silver tin selenide (AgSn₂Se₃) (space group Immm, no. 71), (110) facet; r2SCAN+rVV10; surface energy: 0.47 J m⁻²